Calculations on the gas-phase reaction Fe(C2H4)(CO)4 → Fe(CO)4 + C2H4 with PBE0-D3(BJ) yield a Fe-C internuclear distance to the outgoing ligand in the undissociated reactant of 2.090 Å, a Wiberg-Mayer bond order to the leaving group (total) of 0.81, a Bader fragment charge of the leaving ligand before dissociation of -0.15 e and a non-ZPE-corrected dissociation energy to fragments in their unrelaxed geometries of 223 kJ/mol. Calculations on the gas-phase reaction Fe(CO)4(thf) → Fe(CO)3(thf) + CO (thf: tetrahydrofuran) with PBE0-D3(BJ) yield a Fe-C internuclear distance to the outgoing ligand in the undissociated reactant of 1.793 Å, a Wiberg-Mayer bond order to the leaving group (total) of 0.80, a relaxed force constant of the bond that breaks of 268 N/m, a Bader fragment charge of the leaving ligand before dissociation of -0.24 e and a non-ZPE-corrected dissociation energy to fragments in their unrelaxed geometries of 212 kJ/mol. Calculations on the gas-phase reaction Fe(CO)4(OH2) → Fe(CO)3(OH2) + CO with PBE0-D3(BJ) yield a Fe-C internuclear distance to the outgoing ligand in the undissociated reactant of 1.796 Å, a Wiberg-Mayer bond order to the leaving group (total) of 0.79, a relaxed force constant of the bond that breaks of 263 N/m, a Bader fragment charge of the leaving ligand before dissociation of -0.23 e and a non-ZPE-corrected dissociation energy to fragments in their unrelaxed geometries of 206 kJ/mol. Calculations on the gas-phase reaction Fe(CO)4(CNMe) → Fe(CO)4 + CNMe (CNMe: methyl isocyanide) with PBE0-D3(BJ) yield a Fe-C internuclear distance to the outgoing ligand in the undissociated reactant of 1.844 Å, a Wiberg-Mayer bond order to the leaving group (total) of 0.64, a relaxed force constant of the bond that breaks of 255 N/m, a Bader fragment charge of the leaving ligand before dissociation of 0.04 e and a non-ZPE-corrected dissociation energy to fragments in their unrelaxed geometries of 262 kJ/mol. Calculations on the gas-phase reaction FeCpEt(CO)2 → FeCp(CO)2 + Et with PBE0-D3(BJ) yield a Fe-C internuclear distance to the outgoing ligand in the undissociated reactant of 2.043 Å, a Wiberg-Mayer bond order to the leaving group (total) of 0.65, a relaxed force constant of the bond that breaks of 171 N/m, a Bader fragment charge of the leaving ligand before dissociation of -0.22 e and a non-ZPE-corrected dissociation energy to fragments in their unrelaxed geometries of 212 kJ/mol.